Calculated properties

Task: estimate the r2SCAN result for Au2ZnSiS4 in I-4 (remark: without LO-TO splitting).
Answer: highest Γ-point phonon frequency 479 cm^-1

Q: What does Stillinger-Weber (force field) give for Cd5SeTe4 in R3m, No. 160 ((0001)-plane biaxial strain: -1%) (remark: without LO-TO splitting)?
A: The highest Γ-point phonon frequency is 238 cm^-1.